DFT results

Task: estimate the r2SCAN+rVV10 result for K<sub>2</sub>CaHfSe<sub>4</sub> (potassium calcium hafnium selenide) (P2/m) (remark: the crystal is unstable).
Answer: energy to give off solid Se 2.49 eV per Se atom